Simulation summary

BiCrO3 in Pnma; r2SCAN+U+rVV10; modulus of rigidity 89 GPa; E-modulus 232 GPa
Y4CoGa3 in Pmm2; r²SCAN; modulus of rigidity 35 GPa; E-modulus 90 GPa
Sc6Al2O in Fm-3m; r²SCAN; modulus of rigidity 44 GPa; E-modulus 112 GPa
Tm2NpO6 in P42/mnm; r²SCAN; modulus of rigidity 69 GPa; E-modulus 182 GPa
Sr2OsH6 in Fm-3m; r²SCAN; modulus of rigidity 34 GPa; E-modulus 85 GPa
monoclinic La3Cu2In3 in C2/m; r2SCAN+rVV10; modulus of rigidity 22 GPa; E-modulus 58 GPa
monoclinic SnGe2O6 in C2/c; r²SCAN; modulus of rigidity 50 GPa; E-modulus 124 GPa
orthorhombic SrRh4As3 in Pnma; r²SCAN; modulus of rigidity 51 GPa; E-modulus 133 GPa
hexagonal Au2Bi3 in P63/mmc; r2SCAN+rVV10; modulus of rigidity 9 GPa; E-modulus 27 GPa
orthorhombic Mg3Cu3Ga8 in Immm; r²SCAN; modulus of rigidity 37 GPa; E-modulus 95 GPa
rhombohedral K4BaI6 in R-3c; r2SCAN+rVV10; modulus of rigidity 4 GPa; E-modulus 11 GPa
orthorhombic CaBi2O5 in Pbca; r²SCAN; modulus of rigidity 40 GPa; E-modulus 104 GPa
hexagonal ErAgSn in P63mc; r²SCAN; modulus of rigidity 46 GPa; E-modulus 116 GPa
chalcopyrite AgInS2 in I-42d; r2SCAN+rVV10; modulus of rigidity 13 GPa; E-modulus 38 GPa
rock-salt LaTe; r2SCAN+rVV10; modulus of rigidity 24 GPa; E-modulus 64 GPa
triclinic Zn2V2O7 in P-1; r²SCAN; modulus of rigidity 37 GPa; E-modulus 99 GPa
Cs4SiTe4 in P-43n; r2SCAN+rVV10; modulus of rigidity 5 GPa; E-modulus 13 GPa
orthorhombic V5SiC2 in Immm; r²SCAN; modulus of rigidity 109 GPa; E-modulus 284 GPa
hexagonal ZrMn6GaSn5 in P-6m2; r²SCAN; modulus of rigidity 55 GPa; E-modulus 131 GPa
rhombohedral CaMgFe2Ti2(PO4)6 in R3; r2SCAN+U; modulus of rigidity 61 GPa; E-modulus 159 GPa
MgCd2Se2S in Cmc21; r2SCAN+rVV10; modulus of rigidity 16 GPa; E-modulus 43 GPa
ZrVZn in I4/mmm; r2SCAN+rVV10; modulus of rigidity 42 GPa; E-modulus 112 GPa
orthorhombic ZnGa3ON3 in Pmn21; r²SCAN; modulus of rigidity 93 GPa; E-modulus 238 GPa
orthorhombic BaPdP2O7 in Pnma; r²SCAN; modulus of rigidity 22 GPa; E-modulus 55 GPa